Simulation summary

Within PBEsol, O$_{10}$SiZr$_4$ (R$\bar{3}$m) (at the lattice parameters of Zr$_4$TiO$_{10}$) is found to have a mean distance to the closest neighbouring atom of 2.085 Å and a ⟨d⟩ from the Si site to its 8 NNs of 2.031 Å. Within rev-vdW-DF2, ordered GeS$_{0.5}$Se$_{0.5}$ (Pmn2$_1$) (under biaxial strain of -1.5% in the (010) plane, other dimensions fixed) is found to have a mean distance to the closest neighbouring atom of 2.508 Å, a shortest center-to-vertex distance in the S coordination polyhedron of 2.447 Å and a distance from S to its farthest first-shell neighbor of 2.477 Å. Within rVV10, B$_3$GaN$_2$P$_2$ (Pmm2) (at the lattice parameters of GaB$_3$N$_2$As$_2$) is found to have a mean distance to the closest neighbouring atom of 1.658 Å and a mean distance between the P site and its first-shell neighbors of 1.954 Å. Within PBE, the Zr-W-Zn compound Zr$_3$W$_3$Zn$_4$ (Amm2) (at the lattice parameters of Ti$_3$W$_3$Zn$_4$) is found to have a mean distance to the closest neighbouring atom of 2.479 Å and a ⟨d⟩ from the Zr site to its 6 NNs of 2.633 Å. ordered CoGe$_{0.5}$Si$_{0.5}$ (P2$_1$) (applied [010]–[100] shear of +1.8%) was studied in PBE, where its mean distance to the closest neighbouring atom equals 2.337 Å, its shortest center-to-vertex distance in the Co coordination polyhedron equals 2.307 Å and its distance from Co to its farthest first-shell neighbor equals 2.847 Å. Within PBE, the titanium platinum palladium silicide Ti$_4$PtPd$_3$Si$_8$ (Pm) (applied [010]–[001] shear of +3.6%) is found to have a mean distance to the closest neighbouring atom of 2.482 Å, a shortest center-to-vertex distance in the Pt coordination polyhedron of 2.438 Å and a distance from Pt to its farthest first-shell neighbor of 2.704 Å. Within PBEsol, MgSc2V2Cd (Cmmm) (+2.4% biaxial strain in the (001) plane, other dimensions held) is found to have a mean distance to the closest neighbouring atom of 2.769 Å, a shortest center-to-vertex distance in the V coordination polyhedron of 2.562 Å and a distance from V to its farthest first-shell neighbor of 2.894 Å. the titanium chromium aluminum carbide Ti$_3$Cr$_3$Al$_2$C$_4$ (P$\bar{3}$m1) (at the lattice parameters of Ti$_3$Ta$_3$Al$_2$C$_4$) was studied in PBEsol, where its mean distance to the closest neighbouring atom equals 2.201 Å and its mean distance between the Cr site and its first-shell neighbors equals 2.059 Å. BrCa$_2$ClH$_2$ (P4mm) (under biaxial strain of -3% in the (001) plane, other dimensions fixed) was studied in PBE+D3(BJ), where its mean distance to the closest neighbouring atom equals 2.453 Å, its shortest center-to-vertex distance in the H coordination polyhedron equals 2.231 Å and its distance from H to its farthest first-shell neighbor equals 2.277 Å. LaRu3Si2 (P6/mmm) (+2% biaxial strain in the (10-10) plane, other dimensions held) was studied in PBEsol, where its mean distance to the closest neighbouring atom equals 2.581 Å, its shortest center-to-vertex distance in the La coordination polyhedron equals 3.249 Å and its distance from La to its farthest first-shell neighbor equals 3.645 Å. Within PBE, MgSnSi2O7 (C2) (+3.38% shear strain between [001] and [010]) is found to have a mean distance to the closest neighbouring atom of 1.714 Å, a shortest center-to-vertex distance in the O coordination polyhedron of 1.620 Å and a distance from O to its farthest first-shell neighbor of 1.660 Å. Within PBEsol, a sheet of Sn3Se5S (+1% biaxial strain in its plane) is found to have a mean distance to the closest neighbouring atom of 2.665 Å, a thickness t measured between outermost atomic centres of 3.167 Å, a shortest center-to-vertex distance in the Sn coordination polyhedron of 2.604 Å and a distance from Sn to its farthest first-shell neighbor of 2.724 Å. Within PBEsol, Hf$_2$N$_3$O$_4$Sc$_3$ (Immm) (at the lattice parameters of Sc$_3$Ti$_2$N$_3$O$_4$) is found to have a mean distance to the closest neighbouring atom of 1.956 Å and a ⟨d⟩ from the Hf site to its 6 NNs of 1.983 Å. Within PBEsol, the cadmium zinc indium oxide CdZnIn$_4$O$_8$ (F$\bar{4}$3m) (under biaxial strain of +2% in the (110) plane, other dimensions fixed) is found to have a mean distance to the closest neighbouring atom of 2.150 Å, a shortest center-to-vertex distance in the Zn coordination polyhedron of 2.085 Å and a distance from Zn to its farthest first-shell neighbor of 2.116 Å. Within PBEsol, L12 PtNi3 (Pm-3m) (on the lattice of PtCu3) is found to have a mean distance to the closest neighbouring atom of 2.594 Å and a ⟨d⟩ from the Ni site to its 12 NNs of 2.594 Å. Within PBE, the Ta-Mo compound TaMo (Cmmm) (applied [100]–[010] shear of +1.2%) is found to have a mean distance to the closest neighbouring atom of 2.765 Å, a shortest center-to-vertex distance in the Ta coordination polyhedron of 2.765 Å and a distance from Ta to its farthest first-shell neighbor of 2.854 Å.